formula; system; theory; remark; result
hydroxylated monoclinic ZrO2(-111) with 4.5 bridging OH/nm²; reaction O-H* + Hf(NEtMe)4 → O-Hf(NEtMe)3* + HNEtMe (first ligand exchange), in-plane supercell area 1.33 nm²; r2SCAN+rVV10; crowded by its periodic images; "change in activation energy on including ZPE, with the adsorbed state as the initial state -0.10 eV; ΔE_ZPE of the TS with respect to the separated reactants -0.08 eV"
GaAs(110), with one OH on each top Ga and one H on each top As; reaction O-H* + Hf(NMe2)4 → O-Hf(NMe2)3* + HNMe2 (first ligand exchange), 1.35 nm² cell; r2SCAN+rVV10; -; "change in activation energy on including ZPE, with the adsorbed state as the initial state -0.06 eV; ΔE_ZPE of the TS with respect to the separated reactants -0.03 eV; change in zero-point energy on adsorption, before reaction 0.02 eV; ΔE_ZPE of the overall reaction, from separated reactants to separated products 0.04 eV"
α-cristobalite SiO2(101) with an F coverage of 4.9 nm⁻²; ligand transfer F* + AlCl(CH3)2 → Cl* + AlF(CH3)2, which hands Cl to a top Si atom (originally bonded to 3 O and 1 F), 1.63 nm² slab cell; r2SCAN+rVV10; the saddle covers only part of the step; "ZPE(TS) − ZPE(adsorbed state) 0.00 eV; ZPVE correction to the saddle-point energy relative to isolated reactants 0.03 eV"
4H-polytype SiC, (000-1) surface with bilayer steps, remaining dangling bonds terminated by H; "reaction Si2H6(g) → SiH3* + SiH3* (dissociative adsorption; SiH3 goes to the C atom and SiH3 to the Si atom) at an atom of a step's edge and a top atom bonded to it (bare Si and bare C), in-plane supercell area 2.62 nm²"; r2SCAN+rVV10; -; "change in activation energy on including ZPE, with the adsorbed state as the initial state -0.02 eV; ΔE_ZPE of the TS with respect to the separated reactants 0.02 eV; change in zero-point energy on adsorption, before reaction 0.03 eV"